Sc2Co3Ir3B4 [Cmmm]
functional: DFT (PBEsol)
remark: doubtful: the cell and its end members may not have kept one structure
ΔH_mix relative to ScIr3B2 (P6/mmm) and ScCo3B2 (P6/mmm): 6.709 meV/atom